Calculated properties

| Crystal | Symmetry | System | Method | Result |
|---|---|---|---|---|
| ZnBeS2 | P-4m2 | -3.6% uniaxial strain along [100], other dimensions held | r²SCAN | electron effective mass 0.39 electron masses |
| Al6WTa | Cmmm | - | PET-OMat-S (machine-learned potential) | lowest optical phonon at the zone centre (negative if imaginary) 76.08 cm⁻¹ |